DFT results

According to optB86b-vdW, a 2D sheet of Bi₂Sb₂Se₃Te₃ has an ionization potential of 5.52 eV. At the DFT-LDA level, the Ti₅ZnSb₂(100) surface (space group I4/mcm) (film 10.4 angstroms in thickness) shows a density of states within about 0.2 eV of the Fermi level of 1.200 states/eV per atom.